Calculated properties

crystal	symmetry	case	functional	remark	result
N on O's site near the interface of amorphous HfO2 on amorphous InGaZn4O7	-	5.5 Å into the amorphous HfO2 from interface 2, at a site bonded to 4 Hf, Fermi level at the VBM of amorphous InGaZn4O7, against N2 molecules and O2 molecules	HSE06	one site in one model; not checked against measurements	defect formation energy in charge state 0 5.66 eV; defect formation energy in charge state -1 7.24 eV
product complex for the gas-phase protonolysis reaction Nb(CH3O)5 + HI → Nb(CH3O)4I + CH3OH	-	singlet state	PBE0-D3(BJ)//ωB97X-D3(BJ)	not checked against measurements	298 K enthalpy referenced to the isolated reactants -100.5 kJ/mol
hydrogen interstitial in a-SnO2	-	structure 2, 156 atoms per cell	HISS	a learned potential made the glass; the activation energy is too high, to judge by measurements on In-Ga-Zn oxides	long-range migration enthalpy Em from the ground-state site, q = +1 1.77 eV
aqueous conversion of [Co(C3H2O4)(OH)(H2O)3] (octahedral, singlet, ligand bound by 2 carboxyl O) to [Co(C3H2O4)(OH)(H2O)4] (octahedral, singlet, ligand bound by 1 carboxyl O)	-	balanced by liquid water; ligand, in any protonation state: malonate	ωB97M-V/SMD//B3LYP-D4 with no outer waters	not checked against measurements	standard free energy change ΔG° at 25 °C 32.6 kJ/mol
amorphous multicomponent oxide with In, Ga and Zn cations in a mole ratio of 2:3:1	-	O atom (bonded to 3 In; to 3 In and 1 Ga without the defect; 2.81 Å from the defect) at interstitial H (charge -1; as a hydroxyl; nearest metals Ga at 2.5 Å, In at 2.6 Å, In at 2.7 Å, In at 3.0 Å and In at 3.2 Å)	r2SCAN	not checked against measurements; a learned potential made the glass; it may ionize in a larger cell; metals trap two of the electrons, and in HSE06 such forms are almost never as stable as charge +1; without the cell's charged background, about 0.2 eV higher per unit of positive charge; with the core hole its sign may differ	initial-state ΔBE(O 1s) vs. the O mean in the defect-free film -0.08 eV; initial-state ΔBE(O 1s) vs. the same atom without the defect -0.10 eV
orthorhombic YPtGe2	Immm	relaxed using the r2SCAN functional, a the shortest axis and c the longest	PBEsol + Boltzmann transport with a constant mean free path	the same calculation in r2SCAN missed its lab check; so anisotropic that a polycrystal's value can lie far from the mean	apparent carrier density 1/(e·abs(⟨RH⟩)) at 295 K 2.10 ×10²² cm⁻³; Hall mobility μH at 295 K per nanometer of mean free path 1.23 cm² V⁻¹ s⁻¹
Cu	Fm-3m	randomly placed Ru atoms on Cu sites, 12.0 per 100 lattice sites	PBEsol	-	typical Ru–Ru nearest-neighbor distance 2.47 angstrom; typical dNN(Ru→Cu) 2.54 angstrom; typical Cu–Cu nearest-neighbor distance 2.50 angstrom
OH-terminated amorphous Ta2O5 (4.7 OH nm⁻²)	-	N atom (in C8H24N4Ta; bonded to 2 C and Ta; accepting an H bond from O; one of 4 alike) of the adsorbed product of the step O-H* + Ta(NMe2)5 → O-Ta(NMe2)4* + HNMe2, areal coverage of 0.79 per square nanometer	PBEsol ΔSCF on r2SCAN+rVV10 geometries	its lab check passed, but had no case like this; one small patch, and a learned potential made the glass; the surface is metastable, as it has a lower form; the product may have lower forms	N 1s binding energy (referenced to the vacuum level of the adsorbate-free surface, calibrated to one measured line) 402.44 eV
cubic SrTiO3	-	Ag_Ti center	r2SCAN	the spin is unsure	N_unpaired (q = +1) 0.0; N_unpaired (q = 0) 1; N_unpaired (q = -1) 2; N_unpaired (q = -2) 1; N_unpaired (q = -3) 0.0; Ag local moment for q = 0 (PAW sphere) 0.35 μ_B
cubic Mg3CdTe4	P-43m	Ru_i center, ordered alloy, under the most favorable growth conditions for the defect, Δμ_Ru = 0 eV relative to the elemental phase	r2SCAN+rVV10 with HSE06 band edges	a lower state may be missing; not checked against measurements	formation energy in the +2 charge state with the Fermi level at the valence band maximum 1.21 eV; formation energy in the +1 charge state with the Fermi level at the valence band maximum 1.76 eV; formation energy in the 0 charge state with the Fermi level at the valence band maximum 3.32 eV; formation energy in the -1 charge state with the Fermi level at the valence band maximum 5.74 eV; formation energy in the -2 charge state with the Fermi level at the valence band maximum 8.65 eV; formation energy with the Fermi level at midgap 3.14 eV
fully Cl-covered Si(111) (one terminal Cl per top Si)	-	F atom (bonded to Si of the surface; F-surface Si 1.60 Å) of reacted ClF3 (split into Cl (on Si), 2 × F (on Si) and Cl2FSi (with Cl2Si from the slab, with no bond to the surface)), areal coverage of 0.87 per square nanometer	r2SCAN ΔSCF on r2SCAN+rVV10 geometries	not checked against measurements; other products may be lower	core-level F 1s binding-energy shift relative to F bonded to Cl in gaseous ClF3, a mean over 3 such atoms -2.25 eV; F 1s initial-state CLS relative to the F bonded to Cl in the free ClF3 molecule, mean of 3 such atoms -0.74 eV; final-state component of the F 1s core-level shift (CLS) vs. F bonded to Cl in gas-phase ClF3, mean of 3 such atoms -1.51 eV
baddeleyite (ZrO2)	-	Se_O center, O site type: 3 × Zr at mean 2.09 Å, spin polarization 1 μB at q = +3 and 0 μB at q = +2	DD-r2SCAN	it has rearranged away from the named sites; one charge is never the lowest (negative U)	(+3/+2) thermodynamic transition level above the valence band edge 1.71 eV; (+3/+2) thermodynamic transition level below the conduction band edge 4.30 eV
Ga-on-Si substitution near the Si3N4/polar Al0.25Ga0.75N interfaces	-	1.7 Å into the a-Si3N4 layer from interface 1 with the (0001) metal face of Al0.25Ga0.75N, bonded to 4 N	HSE06	one site in one model; the glass itself may hold the carrier; involves a charge at which the stack's own anions bond to each other; this method missed its lab check; includes rebonding	ΔQ between the relaxed geometries of charge states +1 and 0 5.0 amu^½ Å
thermal atomic layer deposition of MoSi2 on the Si-terminated (10-11) surface of hexagonal MoSi2 using MoO2Br2 followed by Si3H8	-	doses: 10 Pa for 2 s then 100 Pa for 10 s, with 5 s purges	a mean-field microkinetic model on RPBE//rev-vdW-DF2 (worse than guessing on published processes)	this model missed its lab check; some by-products' volatility is assumed; saturation is unsure, as dense layers rebuild the surface; no growth of MoSi2, with solid SiO2 favoured; that may be false, as this functional puts deposition too far uphill	net GPC (Mo, 100 °C) 0.00 atoms/nm²; net GPC (Si, 100 °C) 0.00 atoms/nm²; net GPC (Mo, 200 °C) 0.00 atoms/nm²; net GPC (Si, 200 °C) 0.00 atoms/nm²; net GPC (Mo, 300 °C) 0.00 atoms/nm²; net GPC (Si, 300 °C) 0.00 atoms/nm²
hexagonal Hf	P63/mmc	vacancy-assisted Sc migration, substituting for Hf, as a complex with a vacant Hf site	RPBE on r2SCAN geometries	not checked against measurements	Em (3D) 0.99 eV; highest transition-state energy among the impurity hops, referenced to the ground-state impurity–vacancy complex 0.78 eV; solute–vacancy binding energy (positive = attractive) 0.01 eV
O adsorbed on clean ZrN(100), coverage 2.4 nm⁻²	-	0.84 nm^2 surface supercell	r2SCAN+rVV10	a rebuilt layer, which a real surface needn't reach	number of severed backbonds in the slab cell 2
NiAl	Pm-3m	Zr migration by the vacancy mechanism, starting from Zr on Ni's site and a vacancy of Ni, whose lowest pair has Zr moved to Al's site	RPBE on r2SCAN geometries	not checked against measurements; an upper bound; activation energies built on it missed their lab check	Em (3D) 2.36 eV; highest transition-state energy among the impurity hops, referenced to the ground-state impurity–vacancy complex 0.87 eV
amorphous multicomponent oxide with In, Ga and Zn cations in a mole ratio of 1:4:1	-	O atom (of those within 4 Å) whose 1s level changes most at an O vacancy (charge +2)	LAK on r2SCAN geometries	such values missed their lab check; a learned potential made the glass; most sites include a lasting rearrangement of the glass	mean magnitude of the ¹⁷O quadrupolar coupling constant C_Q over 34 sites 4.52 MHz; smallest absolute ¹⁷O quadrupole coupling constant C_Q among 34 sites 2.03 MHz; ¹⁷O C_Q magnitude (max of 34 sites) 7.10 MHz; ¹⁷O NQCC (C_Q) magnitude scatter (1σ, N = 34 sites) 1.24 MHz; unsigned ¹⁷O QCC (C_Q), avg. of the 4 O(2 Ga, 1 Zn) sites 5.19 MHz; mean absolute value of C_Q(O-17) over the 11 sites bonded to 3 Ga 5.17 MHz
orthorhombic Sb2Se3	Pnma	Br on Se's site, on the 4c site with 3 Sb neighbours at a mean 2.76 Å	DD-RSH-CAM	-	r_min(Br–Sb), charge state q = +1 2.90 angstrom; displacement of Br from the lattice site in charge state +1 0.11 angstrom; r_min(Br–Sb), charge state q = -1 2.86 angstrom; displacement of Br from the lattice site in charge state -1 0.13 angstrom
ZnF2(110) surface	-	reaction Zn* + 2 F* + Htfac(g) → Zn vacancy + ZnF(tfac)(g) + HF(g) (tfac = trifluoroacetylacetonate) at a top Zn atom (originally bonded to 5 F), 1.65 nm^2 surface supercell	RPBE//r2SCAN+rVV10	r2SCAN+rVV10 missed its lab check on which materials etch	ΔE_rxn per atom removed (overall reaction) 1.61 eV
O on N's site with added H near the interface of pseudomorphic Al0.25Ga0.75N on GaN(0001)	-	3.4 Å into the Al0.25Ga0.75N from interface 1, the Ga face, (0001), of GaN against Al0.25Ga0.75N	HSE06	one site in one model; not checked against measurements	binding energy (positive if bound) relative to interstitial H 5.0 Å into the Al0.25Ga0.75N (Fermi level at the CBM of GaN) 0.59 eV
C	Fd-3m	B on C's site next to Ge on C's site, charge 0, C3v symmetry, atom: the defect's B, with 3 C and 1 Ge as neighbours	PBEsol at r2SCAN's lattice	-	ωE (stiffest axis, all other atoms clamped) 1018 cm^-1
first intermediate in the aqueous cleavage of the Si-O bond of Si(OH)3-OH by HF2⁻ with NH4⁺	-	3 further explicit waters, etchant at 1 mol/L, its parts already together, associative path; at this point: adduct	ωB97M-V/SMD//B3LYP-D4	-	WBI of the Si–O bond to the leaving group 0.49
MgZnO2 (Pmc21) with Ce on 6.25% of the Mg sites (1.3×10²¹ cm⁻³)	-	ordered alloy, periodic array of neutral dopants, at the undoped r2SCAN lattice, no spin-orbit coupling	r2SCAN	not checked against measurements; one dopant per cell can't show mixed charge states; dopant states pin the Fermi level, so the carrier count is an estimate	number of conduction electrons per impurity atom 0.85